Computed values

Within HSE06, C in an interstitial position (C(i)) in Al7BN8 [Cm] (atomically ordered alloy) is found to have a nearest-neighbour C–N distance, charge state +1 of 1.25 Å.
HBr on the (111) face of fluorinated bixbyite In2O3 with 10.1 F/nm² (undissociated, 0.56 molecules/nm²) was studied in r2SCAN+rVV10 (remark: one of several forms of this termination; at best metastable, as a reacted form is lower in r2SCAN+rVV10), where its shortest interfacial Br-In bond, adsorbate Br to substrate In equals 2.89 Å and its largest change in Br-H bond length on adsorption equals 0.014 Å.
The Nb–Sn complex (Nb(Hf)–Sn(Hf)) in m-HfO2 (charge 0, spin 1/2, about C1 symmetry, nucleus: O with 3 Hf at 2.14 to 2.25 Å and 1 Sn at 2.21 Å, 4.0 Å from the atom with the most spin) was studied in DD-PBE0 on HSE06 geometries, where its ¹⁷O isotropic hyperfine coupling constant equals -5.17 MHz, its electron–nuclear dipolar coupling constant T for ¹⁷O (A∥ = A_iso + 2T) equals -0.78 MHz, its oxygen-17 quadrupole coupling constant (QCC) equals -2.06 MHz and its Voronoi atomic spin population ρ equals 0.005 electrons.
W on the In site (W(In)) in ZB InAs (charge state +1, 2 unpaired electrons, free-carrier scattering neglected) was studied in HSE06 (partly with r2SCAN force constants) + T-matrix and Boltzmann transport (remark: the same calculation in r2SCAN missed its lab check on dopants that give free carriers; the defect's scattering is probably a little low; leaves out scattering by the defect's spin or reorientation), where its lattice thermal conductivity κL (300 K, 1e17 defects/cm³) equals 27.2 W/m-K, its lattice thermal conductivity κL (300 K, 1e18 defects/cm³) equals 27.1 W/m-K, its phononic thermal conductivity at 300 K with 1 × 10¹⁹ defects per cubic centimetre equals 26.1 W/m-K, its κph (T = 300 K, N_def = 1 × 10²⁰ cm⁻³) equals 20.0 W/m-K and its lattice thermal conductivity at 300 K for a defect concentration of 1 × 10²¹ cm⁻³ equals 9.46 W/m-K.
The Sn–vacancy complex (Sn(In)–V(In)) in CuAu-type In0.5Ga0.5As (ordered alloy, lowest-energy configuration for each charge state) was studied in HSE06 (remark: the spin is unsure; not checked against measurements), where its acceptor ionization energy (0/−) equals 0.21 eV, its rate of change with pressure of ET − EV for the (0/-1) level equals -34 meV/GPa and its rate of change with pressure of EC − ET for the (0/-1) level equals 138 meV/GPa.
An O atom (bonded to 2 Ga and 1 Zn; 2.74 Å from the defect) at an O vacancy (charge +2; the missing O was bonded to 2 Ga and 1 Zn; nearest metals Ga at 2.7 Å, Ga at 3.2 Å, Ga at 3.3 Å, Zn at 3.4 Å and Ga at 3.5 Å) in a-GaZnO (Ga:Zn = 1:1) was studied in r²SCAN (remark: such values missed their lab check; a learned potential made the glass; includes a lasting rearrangement of the glass), where its ¹⁷O quadrupolar coupling constant C_Q equals 4.83 MHz and its quadrupolar asymmetry equals 0.47.
The Mg–Mg complex (Mg(Si)–Mg(Si)) in 4H-SiC [P6_3mc] (4H polytype, charge +1, spin 5/2, on the hexagonal site of Si and the quasi-cubic site of Si, about Cs symmetry, nucleus: C with 3 Si at 1.85 Å and 1 Mg at 2.11 Å, 3.24 Å from the atom with the most spin) was studied in PBEsol on HSE06 geometries (remark: not a gapped ground state in this method), where its carbon-13 contact hyperfine coupling equals 5.18 MHz, its ¹³C anisotropic hyperfine parameter b (A∥ = a + 2b) equals 5.86 MHz and its Voronoi atomic spin population ρ equals 0.338 electrons.
Within r²SCAN, Sn on the Si site (Sn(Si)) in Mo3Si [Pm-3n] (remark: not checked against measurements) is found to have a dissolution energy of Sn with elemental bulk Sn and Si as reference states of 1.74 eV.
An isolated [100] wire in vacuum, 0.62 nm in diameter, of HfAl3 [I4/mmm] (D022, Al5Hf2 per repeat unit (7 atoms), T = 300 K, conduction along the nanowire axis) was studied in RPBE on rescaled r2SCAN geometries (remark: not checked against measurements; very sensitive to the Fermi level; run without spin, though it may be magnetic), where its Sharvin conductance equals 2.63 G₀, its specific ballistic conductance Gb/A equals 0.654 ×10¹⁵ S/m², its ballistic conductance per unit area relative to bulk equals 1.28 and its (σ/τ)/(σ/τ)_bulk at equal constant τ equals 0.658.
The Si–vacancy complex (Si(La)–V(La)) in A-La2O3 (charge -1, spin 1/2, about C1 symmetry, nucleus: La with 7 O at 2.35 to 2.99 Å, 4.15 Å from the atom with the most spin) was studied in PBEsol on HSE06 geometries (remark: this charge is never the stable one), where its Voronoi atomic spin population ρ equals 0.002 electrons.
Within r2SCAN+rVV10, a gain peak (mostly the bend of CH bonded to two C, Ir and Pt) in the infrared difference spectrum (after less before, reacting groups only, field normal to the surface, 20 cm-1 line width) of the step Pt(MeCp)Me3 → C9H15Pt* + H* (Pt(MeCp)Me3 dissociates at a C-H bond of the ring's methyl) on Ir(111) + 1/4 ML O (fcc hollows, 2×2) (in-plane cell area of 1.0 nm²) (remark: such values missed their lab check in r2SCAN+rVV10; the product may have lower forms) is found to have a harmonic frequency ω of 1190 cm-1.
Within rev-vdW-DF2, an adatom of H on free-standing monolayer ZrNCl (β) (remark: depends on the cell's size; a carrier spreads over the cell; the same atoms are lower as another defect; such values missed their lab check) is found to have a (+/0) level relative to the valence band maximum of 1.57 eV, a donor ionization energy (+/0) of 0.34 eV, a CTL (+1/0) w.r.t. vacuum of -5.30 eV, an acceptor ionization energy (0/−) of 2.48 eV, a (0/−) level's depth below the conduction band minimum of -0.57 eV and a CTL (0/-1) w.r.t. vacuum of -4.40 eV.